Simulation summary

Formula & System & Theory & Remark & Isotropic ¹⁷O hyperfine coupling a [MHz] & Axial ¹⁷O hyperfine coupling b (A∥ = a + 2b) [MHz] & Quadrupole coupling eQVzz/h of ¹⁷O [MHz] & Field-gradient asymmetry η & Net spin on the atom (in its Voronoi cell) [electrons] & Net s spin on the atom (in its PAW sphere) [electrons] \\
\hline
α-quartz SiO$_2$ & germanium–carbon defect pair (Ge$_{\mathrm{Si}}$–C$_{\mathrm{Si}}$), charge -1, spin 1/2, about C1 symmetry, nucleus: O with 1 C at 1.32 Å and 1 Ge at 2.00 Å, 2.0 Å from the atom with the most spin & HSE06 & this charge is never the stable one & -140 & -32.4 & -9.16 & 0.57 & 0.186 & 0.016 \\